{"compound": "monoclinic CuMnF4", "space_group": "No. 7", "method": "r2SCAN+U", "lead of the lowest order, collinear or not, over parallel spins [meV per magnetic atom]": 40}